Ca₄SeTe₃ (Cmmm), uniaxial strain ∥ [010]: +1.5% by HSE06 → theoretical electronic band gap 2.4 eV
hexagonal chromium disilicide, -0.5% (0001) biaxial strain by r²SCAN → ε_⊥ (normal to the (0001) plane) 0.248 %
Nb₈Cr (I4/mmm) by HSE06 → formation energy 0.1 eV per atom
Cs₂HgGeS₄ (C2) by LAK → theoretical minimum direct band gap 2.743 eV
SrMgS2O8 (R-3), -1.5% biaxial strain in the (0001) plane by r²SCAN → atomic volume 12 Å³/atom
KNa₂AuO₂ (Pnnm) by SevenNet-l3i5 (machine-learned potential) → lowest zone-centre optic mode frequency (negative when imaginary) 50.67 1/cm
IrNi (Pm-3m) by WC → N(E) within ~0.2 eV of E_F 1.162 states/eV per atom, mean Fermi speed 4.031 10⁵ m/s
TiTaAl₂ (Cmmm) by r²SCAN → atomic volume 16 Å³/atom